Formula	Symmetry	Functional	Result
VIrSi	Pnma	r2SCAN+SOC	magnetocrystalline anisotropy constant 0.87 MJ/m³; magnetocrystalline anisotropy (MCA) 0.23 meV per magnetic atom
IrFe14Cr	Cmmm	r2SCAN+SOC	magnetocrystalline anisotropy constant 0.14 MJ/m³; magnetocrystalline anisotropy (MCA) 0.011 meV per magnetic atom; magnetic anisotropy field H_K 0.16 T; hardness parameter κ 0.20; theoretical maximum energy product 254 kJ/m³
VNi2Pt	I-4m2	r2SCAN+SOC	magnetocrystalline anisotropy constant 0.15 MJ/m³; magnetocrystalline anisotropy (MCA) 0.046 meV per magnetic atom
V2Rh3Si	Cmmm	r2SCAN+SOC	magnetocrystalline anisotropy constant 0.041 MJ/m³; magnetocrystalline anisotropy (MCA) 0.014 meV per magnetic atom
GaV6Sb	Pm-3	r2SCAN+SOC	magnetocrystalline anisotropy constant 0.013 MJ/m³; magnetocrystalline anisotropy (MCA) 0.0048 meV per magnetic atom
Tl2ReCl6	Fm-3m	r2SCAN+SOC	magnetocrystalline anisotropy constant 0.17 MJ/m³; magnetocrystalline anisotropy (MCA) 0.25 meV per magnetic atom
Pt3Rh2V	Fddd	r2SCAN+SOC	magnetocrystalline anisotropy constant 0.49 MJ/m³
NbCrPd6	P4/mmm	r2SCAN+SOC	magnetocrystalline anisotropy constant 0.14 MJ/m³; magnetocrystalline anisotropy (MCA) 0.11 meV per magnetic atom
CrBeCsS3	Cmcm	r2SCAN+SOC	magnetocrystalline anisotropy constant 0.034 MJ/m³; magnetocrystalline anisotropy (MCA) 0.028 meV per magnetic atom
Zn2VTi3	P4/mmm	r2SCAN+SOC	magnetocrystalline anisotropy constant 0.054 MJ/m³; magnetocrystalline anisotropy (MCA) 0.031 meV per magnetic atom
FeCuSr2O3S	P4/nmm	r2SCAN+SOC	magnetocrystalline anisotropy constant -0.20 MJ/m³; magnetocrystalline anisotropy (MCA) -0.15 meV per magnetic atom
RuCoTiSc	P4mm	r2SCAN+SOC	magnetocrystalline anisotropy constant -0.070 MJ/m³; magnetocrystalline anisotropy (MCA) -0.026 meV per magnetic atom
In5PdCo4	P4/mmm	r2SCAN+SOC	magnetocrystalline anisotropy constant 0.23 MJ/m³; magnetocrystalline anisotropy (MCA) 0.055 meV per magnetic atom
Cu3Pd12Rh	P4/mmm	r2SCAN+SOC	magnetocrystalline anisotropy constant -0.37 MJ/m³; magnetocrystalline anisotropy (MCA) -0.53 meV per magnetic atom
VMnTlF6	C2	r2SCAN+SOC	magnetocrystalline anisotropy constant 0.061 MJ/m³; magnetocrystalline anisotropy (MCA) 0.029 meV per magnetic atom
V3MgO4F4	Pm	r2SCAN+SOC	magnetocrystalline anisotropy constant 0.18 MJ/m³; magnetocrystalline anisotropy (MCA) 0.051 meV per magnetic atom; magnetic anisotropy field H_K 1.1 T; hardness parameter κ 1.13; theoretical maximum energy product 35 kJ/m³